Q: What does r2SCAN+rVV10//rev-vdW-DF2 give for the reaction Rh(C2H4)2(Cp)* + H* → Rh(C2H4)2* + CpH* on Rh(211) precovered with 11.2 H per nm² (surface cell area 1.78 nm²) (remark: the same calculation in rev-vdW-DF2 missed its lab check on clean surfaces' barriers; only an estimate, as no saddle converged; the slab's lower magnetic state isn't used; the clean surface's cell may differ in width; the clean surface's value is doubtful; it binds differently on the clean surface)?
A: The coverage-induced shift of the transition-state energy from its clean-surface value, both relative to the gas phase is 0.57 eV.

Task: estimate the optB88-vdW//rev-vdW-DF2 result for the reaction IrCp(CO)2* → Ir(CO)2* + (Cp)* on Ir(211) precovered with 7.7 CO per nm² (surface cell area 1.82 nm²) (remark: the same calculation in rev-vdW-DF2 missed its lab check on clean surfaces' barriers; the saddle has no imaginary mode on a rigid slab; the clean surface's value is doubtful).
Answer: coverage-induced shift of the transition-state energy from its clean-surface value, both relative to the gas phase 2.01 eV

Q: What does rev-vdW-DF2 give for the dissociation of adsorbed SiH(CH3)3 into adsorbed Si(CH3)3 and H on F-precovered Ru(0001) (11.8 F atoms per nm²) (surface cell area 1.02 nm²) (remark: this method missed its lab check on clean surfaces' barriers; the barrier may be too high, as the path starts above the reactants' lowest state; the clean surface's value is doubtful)?
A: The coverage-induced shift of the transition-state energy from its clean-surface value, both relative to the gas phase is 0.48 eV.

Q: What does r2SCAN+rVV10//rev-vdW-DF2 give for the reaction Mo((CH3)3CN)2(N(CH3)2)2* → Mo((CH3)3CN)(N(CH3)2)2* + (CH3)3CN* on Mo(321) precovered with 3.0 N(CH3)2 per nm² (surface cell area 1.67 nm²) (remark: the same calculation in rev-vdW-DF2 missed its lab check on clean surfaces' barriers; the saddle has no imaginary mode on a rigid slab; it binds differently on the clean surface; the clean surface's value is doubtful)?
A: The coverage-induced shift of the transition-state energy from its clean-surface value, both relative to the gas phase is 5.13 eV.

Q: What does rev-vdW-DF2 give for WCl5(ads) → WCl4(ads) + Cl(ads) on tetragonal WSi2(112) (Si termination, Cl precoverage 6.4 nm⁻²) (surface cell area 1.24 nm²) (remark: this method missed its lab check on clean surfaces' barriers; the layer has a lower arrangement that the search missed; the saddle has no imaginary mode on a rigid slab; the surface itself rearranges; the layer rearranges into a lower form than its reference; may include a further rebuilding of the surface; it binds differently on the clean surface)?
A: The coverage-induced shift of the transition-state energy from its clean-surface value, both relative to the gas phase is 3.20 eV.

Q: What does optB88-vdW//rev-vdW-DF2 give for the reaction Ru(CO)4* → Ru(CO)3* + CO* on Ru/Si-terminated CsCl-type RuSi(110) precovered with 3.1 N(CH3)2 per nm² (0.97 nm² cell) (remark: the same calculation in rev-vdW-DF2 missed its lab check on clean surfaces' barriers; the surface itself rearranges; the clean surface's value is doubtful)?
A: The coverage-induced shift of the transition-state energy from its clean-surface value, both relative to the gas phase is 0.31 eV.

Q: What does r2SCAN+rVV10//rev-vdW-DF2 give for the reaction IrF6* → IrF5* + F* on Si-terminated IrSi(011) (axes b < a < c) precovered with 7.6 I per nm² (surface cell area 1.57 nm²) (remark: the same calculation in rev-vdW-DF2 missed its lab check on clean surfaces' barriers; the layer rearranges into a higher form than its reference, and a lower one may exist; the clean surface's value is doubtful)?
A: The coverage-induced shift of the transition-state energy from its clean-surface value, both relative to the gas phase is 2.02 eV.

Q: What does r2SCAN+rVV10//rev-vdW-DF2 give for the reaction Ni(CH2CHCH2)(Cp)* → Ni(CH2CCH2)(Cp)* + H* on Si-terminated NiSi2(111) precovered with 5.2 CH2CHCH2 per nm² (surface cell area 1.15 nm²) (remark: the same calculation in rev-vdW-DF2 missed its lab check on clean surfaces' barriers; the layer has a lower arrangement that the search missed; the surface itself rearranges; counts from the reactant's rearranged layer; the top may be too high, as its layer is in a higher form than the reactant's; the search may have missed a lower arrangement of the layer; it binds differently on the clean surface; the clean surface's value is doubtful)?
A: The coverage-induced shift of the transition-state energy from its clean-surface value, both relative to the gas phase is 2.68 eV.

Task: estimate the rev-vdW-DF2 result for Al(C2H5)3* → Al(C2H5)2* + C2H5* on hfac-precovered (2.2 nm⁻²) Al-terminated θ-CuAl2(001) (1.83 nm² cell, hfac: hexafluoroacetylacetonate) (remark: this method missed its lab check on clean surfaces' barriers; the barrier may be too high, as the path starts above the reactants' lowest state; the surface itself rearranges; counts from the reactant's rearranged layer; the top may be too high, as its layer is in a higher form than the reactant's; the search may have missed a lower arrangement of the layer; only an estimate, as no saddle converged; it binds differently on the clean surface; the clean surface's cell may differ in width).
Answer: coverage-induced shift of the transition-state energy from its clean-surface value, both relative to the gas phase 0.82 eV

Task: estimate the optB88-vdW//rev-vdW-DF2 result for the reaction Si2H6* → 2 SiH3* on Si-terminated CoSi2(111) precovered with 1.3 iPr-amd per nm² (1.49 nm² cell, iPr-amd: N,N'-diisopropylacetamidinate) (remark: the same calculation in rev-vdW-DF2 missed its lab check on clean surfaces' barriers; the clean surface's cell may differ in width).
Answer: coverage-induced shift of the transition-state energy from its clean-surface value, both relative to the gas phase 0.32 eV

Q: What does rev-vdW-DF2 give for the reaction Ru(C6H6)(chd)* → Ru(chd)* + C6H6* on Al-terminated RuAl(100) precovered with 1.9 CH3CH(CH2)CH3 per nm² (1.61 nm² cell, chd: 1,3-cyclohexadiene) (remark: this method missed its lab check on clean surfaces' barriers; only an estimate, as no saddle converged; it binds differently on the clean surface; the clean surface's value is doubtful)?
A: The coverage-induced shift of the transition-state energy from its clean-surface value, both relative to the gas phase is -0.34 eV.

Q: What does optB88-vdW//rev-vdW-DF2 give for the reaction SiH3CH3* → SiH2CH3* + H* on Si-terminated Mo3Si(110) precovered with 17.0 O per nm² (1.35 nm² cell) (remark: the same calculation in rev-vdW-DF2 missed its lab check on clean surfaces' barriers; the layer has a lower arrangement that the search missed; the surface itself rearranges; counts from the reactant's rearranged layer; the top may be too high, as its layer is in a higher form than the reactant's; the search may have missed a lower arrangement of the layer; may include a further rebuilding of the surface; it binds differently on the clean surface)?
A: The coverage-induced shift of the transition-state energy from its clean-surface value, both relative to the gas phase is 1.09 eV.

Q: What does rev-vdW-DF2 give for the reaction CoCp(CO)2* → Co(cyclo[CCHCHCHCH])(CO)2* + H* on Co/Si-terminated CoSi(100) precovered with 20.5 Co per nm² (surface cell area 1.56 nm²) (remark: this method missed its lab check on clean surfaces' barriers; it binds differently on the clean surface)?
A: The coverage-induced shift of the transition-state energy from its clean-surface value, both relative to the gas phase is -0.69 eV.

Q: What does optB88-vdW//rev-vdW-DF2 give for the reaction Ti(N(CH3)2)4* → Ti(N(CH3)2)3* + N(CH3)2* on Si-terminated C54-TiSi2(111) precovered with 3.9 N(CH3)2 per nm² (1.82 nm² cell) (remark: the same calculation in rev-vdW-DF2 missed its lab check on clean surfaces' barriers; the search may have missed a lower arrangement of the layer; it binds differently on the clean surface)?
A: The coverage-induced shift of the transition-state energy from its clean-surface value, both relative to the gas phase is 3.14 eV.

Task: estimate the RPBE//rev-vdW-DF2 result for the reaction Al(CH3)3* → Al(CH3)2* + CH3* on Al-terminated γ-TiAl(110) precovered with 4.4 N(CH3)2 per nm² (surface cell area 1.37 nm²) (remark: the saddle has no imaginary mode on a rigid slab; the layer rearranges into a higher form than its reference, and a lower one may exist; it binds differently on the clean surface).
Answer: coverage-induced shift of the transition-state energy from its clean-surface value, both relative to the gas phase 2.88 eV

Task: estimate the r2SCAN+rVV10//rev-vdW-DF2 result for SiH3CH3* → SiH2CH3* + H* on Ni/Si-terminated NiSi(111) with 1.3 iPr-amd per nm² (1.54 nm² cell, iPr-amd: N,N'-diisopropylacetamidinate) (remark: the same calculation in rev-vdW-DF2 missed its lab check on clean surfaces' barriers; only an estimate, as no saddle converged; the clean surface's cell may differ in width).
Answer: coverage-induced shift of the transition-state energy from its clean-surface value, both relative to the gas phase -0.07 eV